DFT results

Q: What does PBE0-D3(BJ) give for the gas-phase reaction CuH → Cu + H?
A: The Cu-H bond distance to the departing ligand in the reactant complex is 1.461 Å, the sum of Wiberg-Mayer bond orders to the leaving ligand is 0.94, the compliance-based force constant of the bond that breaks is 223 N/m, the Bader fragment charge of the leaving ligand before dissociation is -0.21 e and the ΔE_elec for dissociation into unrelaxed fragments is 261 kJ mol⁻¹.